RPBE//rev-vdW-DF2 predicts that the reaction CH3CH2OH* → CH3CHOH* + H* on Rh(111) precovered with 1.3 hfac per nm² (1.57 nm² cell, hfac: hexafluoroacetylacetonate) (remark: any barrier to entering the layer is left out) has a transition-state energy referenced to the vapour-phase reactant of 0.64 eV.
ωB97M-V//ωB97X-D3(BJ) predicts that the gas-phase dissociative ionization e⁻ + MgCp(iPr) → MgCp + iPr⁺ + 2 e⁻ (remark: not checked against measurements) has an E_th (thermochemical, 0 K) of 9.54 eV.
DD-r2SCAN gives a nearest-neighbor S(O)–Sn(Si) pair in quartz (silica) [P3₂21, no. 154] (net spin moment: 0 μB for charge +2, 1 μB for charge +1, metastable defect configuration for charge +1) (remark: it has rearranged away from the named sites; one charge is never the lowest (negative U)) a configuration coordinate displacement ΔQ for the +2/+1 transition of 9.05 amu^½ Å and a maximum ionic displacement between the +2 and +1 charge states of 0.79 Å.
HSE06 on r2SCAN geometries predicts that a Ga atom (neighbours O at 1.83, 1.97, 1.99, 2.00, 2.08 and 2.26 Å; nearest metal Ga at 2.83 Å; 2.69 Å from the defect) at interstitial H (charge +1; as a hydroxyl; nearest metals Ga at 2.4 Å, Ga at 2.6 Å, Ga at 2.7 Å, In at 2.8 Å and In at 2.9 Å) in amorphous ternary oxide containing indium and gallium in a mole ratio of 1 to 5 (remark: such values missed their lab check; a learned potential made the glass) has a ⁷¹Ga quadrupole coupling constant (C_Q) of 27.9 MHz and an asymmetry parameter of the nuclear quadrupole interaction of 0.76.
HSE06 on r2SCAN geometries predicts that an O atom (bonded to 2 Ga and 1 Zn; 2.95 Å from the defect) at an O vacancy holding two H (charge +2; as one H on metal and a hydroxyl; the missing O was bonded to 2 Ga and 1 Zn; nearest metals Zn at 1.7 Å, Ga at 1.8 Å, Ga at 3.1 Å, Ga at 3.3 Å and Ga at 3.3 Å) in amorphous ternary oxide containing gallium and zinc in a mole ratio of 2 to 1 (remark: such values missed their lab check; a learned potential made the glass; includes a lasting rearrangement of the glass) has a nuclear quadrupole coupling constant C_Q of ¹⁷O of 5.75 MHz.
HISS gives the (V_O + H) complex near the interface of an amorphous Al₂O₃ layer on ZnO(112̄0) (distance from interface 1 into the amorphous Al₂O₃: 0.5 Å) (remark: one site in one model; a lower structure may be missing; the passivant doesn't stay bonded at the defect; its depth differs with its charge; not checked against measurements) a ΔE_rxn for passivation at E_F = (E_C + E_V)/2 of ZnO (molecular H₂ reservoir, negative = exothermic) of -1.24 eV.
r2SCAN on HSE06 geometries gives Zn-site Tc in zincite (zinc oxide) (charge +1, spin 2, about Cs symmetry, nucleus: Zn with 4 O at 1.93 to 2.03 Å, 2.99 Å from the atom with the most spin, mean of 2 alike) a C_Q(⁶⁷Zn) of 21.5 MHz and a N↑ − N↓ in the atom's Voronoi cell of 0.007 electrons.
rev-vdW-DF2 gives an ordered monolayer of the thiol C10H5F17S (R-SH → RS* + H*, R = 1H,1H,2H,2H-perfluorodecyl, H* on a surface anion) on clean monoclinic ZrO₂(001) (surface density 1.86 molecules per nm², 1 in each cell) a number of gauche torsions along the tails, N_g of 0 per cell, an average number of bonds anchoring the adsorbate to the surface of 2 per molecule and a mean bonding distance between sulfur in the molecule and zirconium in the surface of 2.75 Å.